DFT results

We ran r²SCAN on a (010) slab of YCoSi2 in P2_1/m, no. 11 and found that its work function is 4.07 eV.
We ran r2SCAN+rVV10 on Fe2Ga2Te5 in P-1, no. 2 and found that its volume is 28.7 Å³/atom.
We ran the learned potential PET-MAD, at its own relaxed structure and not DFT's on SrGaS3 in P1 and found that its volume in a learned potential, at its own relaxed structure is 24.78 Å³ per atom, its formation energy in a learned potential, at its own relaxed structures is -1.367 eV per atom and its energy above rivals in a learned potential, at its own relaxed structures is 97 meV per atom.
We ran r2SCAN+U+rVV10 on CoSnWO6 in P42nm and found that its calculated least direct gap is 2.10 eV.
We ran r²SCAN on Ti3Nb2Mn6Zn in P-1, no. 2 and found that its magnetic moment is 0.00 μB/atom.
When Fe2AuAs in Pnma is calculated with r2SCAN+rVV10, the volume is 14.7 Å³/atom.
When HgNiO2 in P6_3/mmc, no. 194 is calculated with r2SCAN+U, the calculated least direct gap is 1.15 eV.
We ran r²SCAN on Ta26Ge in Im-3m, no. 229 (no spin) and found that its formation energy is -0.01 eV/atom.
When Ba2ZrTiO6 in Fm-3m, no. 225 (wavelength: 589) is calculated with HSE, the refractive index at 589 nm on HSE06's bands is 2.16 and the birefringence at 589 nm on HSE06's bands is 0.000.
We ran r²SCAN on BaAlO2(O2) in P-1, no. 2 and found that its calculated least direct gap is 0.60 eV.
We ran r²SCAN on a (21-31) slab of Fe6SeO12 in R-3, no. 148 and found that its surface energy is 0.95 J/m2.
We ran r2SCAN+rVV10 on GeCF in P-3m1, no. 164 and found that its volume is 12.8 Å³/atom.
When Mn2Fe3Ge in P6_3/mmc, no. 194 is calculated with r²SCAN, the density is 7.32 g/cm³, the energy above competing phases is 77 meV/atom, the cohesive energy is 4.08 eV/atom and the states at Fermi level is 0.51 per eV per atom.
We ran HSE on Ba2MgIrO6 in R-3m, no. 166 and found that its volume is 13.7 Å³/atom.
When As2Te6 in I2_13, no. 199 (no spin) is calculated with r2SCAN+rVV10, the density is 4.95 g/cm³ and the cohesive energy is 2.46 eV/atom.
When Ba2Sr2MnFeTaWO12 in P-4, no. 81 is calculated with HSE, the calculated least direct gap is 1.01 eV.